Simulation summary

[r2SCAN with HSE06 band edges] ScVO8Se2 [P2_1/c, no. 14], Mo on the vanadium site: ZPL energy for hole capture by the 0 charge state = 2.54 eV, relaxation energy for hole capture in charge state 0 = 0.89 eV, mean energy of the phonons coupled to hole capture by a centre of charge 0 = 78 meV, HR factor S, lower limit (h⁺ capture, charge state 0) = 11.4, crossing-point barrier for nonradiative multiphonon hole capture by the center in charge state 0 = 0.76 eV, peak photon energy emitted if hole capture by the 0 charge state is radiative = 1.65 eV
[hybrid DFT (HSE06)] ZB indium(III) phosphide, pair made of N on the P site and a H interstitial: donor level (+/0) above Ev = 1.30 eV, donor level (+/0) below Ec = 0.05 eV
[r2SCAN+rVV10 with HSE06 band edges] CuP10 [P-1, no. 2]: p-type pinning level above the valence band edge = -0.47 eV, n-type doping limit below the CBM = 0.31 eV
[hybrid DFT (HSE06)] AgK5O2S [P4/mmm, no. 123], S vacancy (remark: further charges may be stable): double donor level (2+/+) above Ev = 1.34 eV, double donor level (2+/+) below Ec = 1.60 eV, donor level (+/0) above Ev = 2.21 eV, donor level (+/0) below Ec = 0.73 eV
[DFT (r2SCAN)] AuMn2 (101) surface [I4/mmm, no. 139], top layer Mn, then Au: surface energy σ = 1.71 J/m²
[DFT (r2SCAN)] cubic zirconium mononitride, Zn at infinite dilution (remark: it replaces Zr; with a chemical potential of -2.72 eV for the replaced atom): heat of solution with respect to the pure elemental solute = 1.01 eV
[r2SCAN+rVV10] Nb2Cs3Cl9 (0001) surface [P6_3/mmc, no. 194], top layer Cs, then 3 Cl: surface energy σ = 0.18 J/m²
[hybrid DFT (HSE06)] α-aluminium oxide [R-3c, no. 167], pair made of La on the Al site and Si on the Al site (remark: some electrons of La_Al–Si_Al(-3) may be the host's own; shallow levels aren't counted): most negative stable charge state = -3 e